[HSE06] GeIn4STe6 (P-3m1), (0001)-plane biaxial strain: -3%, cell clamped out of plane: density of states within about 0.4 eV of the Fermi energy = 0.195 states/eV per atom
[HSE06] CsTaAs2O8 (C2/m), +0.5% (010) biaxial strain: lattice constant a = 9.013 Å, b-axis lattice constant = 5.451 Å, unit cell dimension c = 9.186 Å, ρ = 4.361 g/cc, avg. NN distance rNN = 1.824 Å, shortest As nearest-neighbour distance = 1.632 Å